interstitial H in amorphous InGaZnO4 of low density (5.53 g/cm³) (mean over 5 sites with 1 In + 1 Zn around the site) was studied in HSE (remark: a learned potential made the glass; not checked against measurements; in r2SCAN it would probably ionise first at some sites), where its lowest single-hop barrier (charge -1, H moves among the metals) equals 0.79 eV.